DFT results

Pd4AgAu2 [C2], atomic ordering with C2 symmetry by SCAN+rVV10 (remark: doubtful: it includes the strain energy of another functional's geometry) -> energy relative to the C2/c ordering -0.946 meV per atom